Computed values

formula	symmetry	theory	result
scandium cobalt ruthenium phosphide (ScCoRuP2)	I-4m2	r2SCAN	nearest-neighbour spacing d(P–P) 2.22 Å; Co–P nearest-neighbor distance 2.27 Å; Ru–P nearest-neighbor distance 2.27 Å; Sc–P nearest-neighbor distance 2.91 Å
C4H14Cl2N2	P21/c	r2SCAN+rVV10	H–N nearest-neighbor distance 1.03 Å; C–H nearest-neighbor distance 1.09 Å; H–Cl nearest-neighbor distance 2.18 Å
WO3 (tungsten trioxide)	P63cm	r2SCAN	W–O nearest-neighbor distance 1.78 Å
calcium ruthenium carbide (Ca3RuC4)	C2/m	r2SCAN	nearest-neighbour spacing d(C–C) 1.29 Å; Ru–C nearest-neighbor distance 2.00 Å; Ca–C nearest-neighbor distance 2.55 Å
BeO (beryllium oxide)	I4/m	r2SCAN	Be–O nearest-neighbor distance 1.58 Å
SrCu2Ag intermetallic	R3m	r2SCAN	nearest-neighbour spacing d(Cu–Cu) 2.50 Å; Cu–Ag nearest-neighbor distance 2.60 Å; Sr–Ag nearest-neighbor distance 3.13 Å
USeI	Pmmn	r2SCAN+rVV10	U–Se nearest-neighbor distance 2.93 Å; U–I nearest-neighbor distance 3.14 Å
InPu2Br6	P-31m	r2SCAN+rVV10	Pu–Br nearest-neighbor distance 2.94 Å; In–Br nearest-neighbor distance 3.25 Å
cobalt aluminum germanide (Co2AlGe)	P4/mmm	r2SCAN	Co–Al nearest-neighbor distance 2.47 Å; Co–Ge nearest-neighbor distance 2.47 Å
TbBiNi2O6	R3	r2SCAN+U	Ni–O nearest-neighbor distance 2.03 Å; Bi–O nearest-neighbor distance 2.11 Å; Tb–O nearest-neighbor distance 2.22 Å
rubidium sodium iron chloride (RbNaFe2Cl6)	C2/c	r2SCAN+U+rVV10	Fe–Cl nearest-neighbor distance 2.27 Å; Na–Cl nearest-neighbor distance 2.75 Å; Rb–Cl nearest-neighbor distance 3.28 Å
potassium lithium cerium sulfide (K3LiCe3S8)	R-3m	r2SCAN+rVV10	Ce–S nearest-neighbor distance 2.70 Å; Li–S nearest-neighbor distance 2.79 Å; K–S nearest-neighbor distance 3.14 Å
SrZnF4	Cmc21	r2SCAN	Zn–F nearest-neighbor distance 1.97 Å; Sr–F nearest-neighbor distance 2.45 Å
KCaSmBr6	P-31c	r2SCAN+rVV10	Sm–Br nearest-neighbor distance 2.85 Å; Ca–Br nearest-neighbor distance 2.88 Å; K–Br nearest-neighbor distance 3.24 Å
Li3Cu4Ga2 intermetallic	P-3m1	r2SCAN	Cu–Ga nearest-neighbor distance 2.51 Å; Li–Cu nearest-neighbor distance 2.52 Å
MgZrAu intermetallic	P63/mmc	r2SCAN	Zr–Au nearest-neighbor distance 2.78 Å; nearest-neighbour spacing d(Mg–Mg) 2.94 Å
NiSbO4	I41md	r2SCAN+U	Ni–O nearest-neighbor distance 1.91 Å; Sb–O nearest-neighbor distance 1.97 Å
Rb2SeI4	I4/mmm	r2SCAN+rVV10	Se–I nearest-neighbor distance 2.83 Å; Rb–I nearest-neighbor distance 3.72 Å
cesium holmium thulium telluride (Cs3Ho2TmTe6)	C2/m	r2SCAN+rVV10	Tm–Te nearest-neighbor distance 3.06 Å; Ho–Te nearest-neighbor distance 3.08 Å; Cs–Te nearest-neighbor distance 3.76 Å
Y3Pt7Ga4 intermetallic	C2/m	r2SCAN	Pt–Ga nearest-neighbor distance 2.46 Å; Y–Ga nearest-neighbor distance 2.97 Å; Y–Pt nearest-neighbor distance 2.99 Å
BaLaInO4 (barium lanthanum indate)	P21/c	r2SCAN	In–O nearest-neighbor distance 2.11 Å; La–O nearest-neighbor distance 2.34 Å; Ba–O nearest-neighbor distance 2.69 Å
iron cobalt zinc carbide (Fe2Co4Zn2C)	I4/mmm	r2SCAN	Fe–C nearest-neighbor distance 1.90 Å; Co–C nearest-neighbor distance 1.92 Å; Co–Zn nearest-neighbor distance 2.54 Å
Y8IrIn3 intermetallic	P63mc	r2SCAN	Y–Ir nearest-neighbor distance 2.79 Å; Y–In nearest-neighbor distance 3.08 Å
sodium scandium iodide (NaSc2I6)	P-31c	r2SCAN+rVV10	Sc–I nearest-neighbor distance 2.91 Å; Na–I nearest-neighbor distance 3.15 Å
PdH2I8	P-1	r2SCAN+rVV10	H–I nearest-neighbor distance 1.66 Å; Pd–I nearest-neighbor distance 2.63 Å
Ti4VGa5 intermetallic	P4/mmm	r2SCAN	V–Ga nearest-neighbor distance 2.74 Å; nearest-neighbour spacing d(Ga–Ga) 2.77 Å; nearest-neighbour spacing d(Ti–Ti) 2.77 Å
C4H3N3O4Zn	Pca21	r2SCAN+rVV10	C–H nearest-neighbor distance 1.08 Å; O–N nearest-neighbor distance 1.23 Å; C–O nearest-neighbor distance 1.26 Å; C–N nearest-neighbor distance 1.34 Å; Zn–O nearest-neighbor distance 1.95 Å
Ni2Pt2Cu3 intermetallic	C2/m	r2SCAN	nearest-neighbour spacing d(Ni–Ni) 2.55 Å; nearest-neighbour spacing d(Cu–Cu) 2.58 Å; Pt–Cu nearest-neighbor distance 2.58 Å
Ra(OH)Br	Pnma	r2SCAN	O–H nearest-neighbor distance 0.96 Å; Ra–O nearest-neighbor distance 2.69 Å; H–Br nearest-neighbor distance 3.00 Å
TaNb2Al2 intermetallic	P4/mbm	r2SCAN	nearest-neighbour spacing d(Al–Al) 2.48 Å; Nb–Al nearest-neighbor distance 2.63 Å; Ta–Al nearest-neighbor distance 2.76 Å
cesium rubidium potassium chloride (Cs3RbK4Cl8)	R-3m	r2SCAN+rVV10	K–Cl nearest-neighbor distance 3.13 Å; Rb–Cl nearest-neighbor distance 3.33 Å; Cs–Cl nearest-neighbor distance 3.40 Å
K3MoO(SH)S3	Pmn21	r2SCAN+rVV10	H–S nearest-neighbor distance 1.35 Å; Mo–O nearest-neighbor distance 1.73 Å; Mo–S nearest-neighbor distance 2.20 Å; K–O nearest-neighbor distance 2.69 Å